Q: What does PBE+D3(BJ) give for a (010) slab of cadmium mercury zinc telluride (Cd₃HgZnTe₅) [Cm, No. 8] (9.1 Å film) (remark: doubtful: it includes the strain energy of another functional's geometry)?
A: The surface energy is 0.35 J m⁻².